Computed values

Compound, Space group, Functional, Result
Ga2SiO5, Pnnm, optB86b-vdW, ρ 4.33 g/cm3; signed distance to the hull of all other phases (positive above) 28 meV per atom
Zr3Co5Si, P-3m1, r2SCAN meta-GGA, ρ 7.94 g/cm3; signed distance to the hull of all other phases (positive above) 56 meV per atom; atomization energy per atom 5.42 eV/atom; Fermi-level density of states 0.56 per eV per atom
LiHfPd, I4mm, r2SCAN meta-GGA, ρ 9.09 g/cm3; signed distance to the hull of all other phases (positive above) 40 meV per atom; atomization energy per atom 4.49 eV/atom; Fermi-level density of states 0.40 per eV per atom
K7Sc15S18, R-3, r2SCAN+rVV10, ρ 2.49 g/cm3; signed distance to the hull of all other phases (positive above) 59 meV per atom; atomization energy per atom 4.98 eV/atom; Fermi-level density of states 0.47 per eV per atom
Cs5YV2O8Te, P6_3/mmc, r2SCAN meta-GGA, ρ 3.71 g/cm3; atomization energy per atom 4.90 eV/atom
SrCaCeIrO6, P2_1, r2SCAN+U, ρ 6.77 g/cm3; signed distance to the hull of all other phases (positive above) 76 meV per atom
Mg3MoO6, R-3, r2SCAN meta-GGA, ρ 4.07 g/cm3; signed distance to the hull of all other phases (positive above) 61 meV per atom; atomization energy per atom 5.40 eV/atom
Sr4Sb2Te, I-42d, r2SCAN+rVV10, ρ 4.87 g/cm3; signed distance to the hull of all other phases (positive above) -33 meV per atom; atomization energy per atom 3.78 eV/atom
Al2WN4, I-4, r2SCAN+rVV10, ρ 5.50 g/cm3; atomization energy per atom 5.96 eV/atom
Mn2InN, R-3m, r2SCAN meta-GGA, ρ 6.83 g/cm3; signed distance to the hull of all other phases (positive above) 26 meV per atom; atomization energy per atom 3.77 eV/atom; Fermi-level density of states 0.28 per eV per atom
Ag18TcOI4F16, P2/m, r2SCAN meta-GGA, ρ 6.84 g/cm3; signed distance to the hull of all other phases (positive above) 87 meV per atom; atomization energy per atom 3.01 eV/atom
Ca5YWO7F5, P1, r2SCAN+rVV10, ρ 4.40 g/cm3; signed distance to the hull of all other phases (positive above) 46 meV per atom; atomization energy per atom 6.16 eV/atom
MgIr3B4, Cmcm, r2SCAN meta-GGA, ρ 12.45 g/cm3; signed distance to the hull of all other phases (positive above) 42 meV per atom; atomization energy per atom 6.31 eV/atom; Fermi-level density of states 0.17 per eV per atom
Bi3Ti3O11, Pn-3, r2SCAN meta-GGA, ρ 7.86 g/cm3; signed distance to the hull of all other phases (positive above) 49 meV per atom; atomization energy per atom 5.38 eV/atom; Fermi-level density of states 0.30 per eV per atom
Mg2Ga2Al4O11, C2/m, r2SCAN meta-GGA, ρ 4.38 g/cm3; signed distance to the hull of all other phases (positive above) 134 meV per atom; atomization energy per atom 5.71 eV/atom
RbCaReO5, Cmcm, r2SCAN meta-GGA, ρ 4.90 g/cm3; signed distance to the hull of all other phases (positive above) 17 meV per atom; atomization energy per atom 5.40 eV/atom